DFT results

- orthorhombic BaCu$_2$O$_3$ (Pmma, #51): r2SCAN+rVV10 mass density 5.89 g/cm^3, energy above the lowest-energy combination of other phases 25 meV per atom, E$_{coh}$ 4.69 eV atom⁻¹
- rhombohedral NiTiS$_3$ (R$\bar{3}$, #148): DFT-r2SCAN heat of formation -1.1 eV atom⁻¹
- orthorhombic Bi$_2$Se$_3$ (bismuth(III) selenide) (Fddd, #70): r2SCAN+rVV10 net magnetization 0.0 Bohr magnetons per atom
- CuIrS3 (P3m1): DFT-r2SCAN atomic volume 17 Å³ per atom
- cubic RuPtAl$_2$ (Fm$\bar{3}$m, #225): DFT-r2SCAN mass density 10.73 g/cm^3, energy above the lowest-energy combination of other phases 36 meV per atom, E$_{coh}$ 5.76 eV atom⁻¹, density of states at the Fermi level 0.26 per eV per atom
- BeV2O6 (P-1), temperature: 800: PET-MAD corrected by r2SCAN, by heating in classical dynamics onset temperature of the first change in average crystal symmetry in MD heating runs using a DFT-corrected machine-learning potential 75 K
- trigonal Co(OH)$_2$ (cobalt(II) hydroxide) (P$\bar{3}$m1, #164): DFT-HSE06 theoretical smallest direct gap 3.79 eV, mass density 3.71 g/cm^3; vs experiment: density = 3.81 g/cm³ (β, C6 type)
- CaIrO4 (P21/c): DFT-r2SCAN spin polarisation of the current along its most favourable direction 0.0 %, maximum altermagnetic splitting ΔE$_{max}$ 0.00 eV, mean altermagnetic spin-splitting energy ⟨ΔE⟩ 0.000 eV, stabilization energy of the best altermagnetic state over the best non-altermagnetic state -12.7 meV per magnetic atom
- tetragonal LaCo$_4$B$_4$ (P4$_2$/n, #86): DFT-PBE modulus of elasticity in shear 111 GPa, Young's modulus (Y) 281 GPa
- YUN3 (Pnma): DFT-PBE atomic volume 14 Å³ per atom
- hexagonal Sc$_3$BeSi$_5$ (P$\bar{6}$2m, #189): DFT-r2SCAN heat of formation -0.5 eV atom⁻¹
- K2Be3Se4 (C222): DFT-PBE atomic volume 22 Å³ per atom
- Na7Li (Fm-3m): DFT-r2SCAN atomic volume 36 Å³ per atom
- cubic potassium copper trifluoride: DFT-r2SCAN mass density 4.12 g/cm^3, E$_{coh}$ 3.85 eV atom⁻¹, density of states at the Fermi level 0.191 per eV per atom
- hexagonal CeRhIn (P$\bar{6}$2m, #189): DFT-PBE heat of formation -0.7 eV atom⁻¹
- monoclinic La2ErO3(BO3) (C2/m): DFT-PBE (remark: 4f moments left out) net magnetization 0.0 Bohr magnetons per atom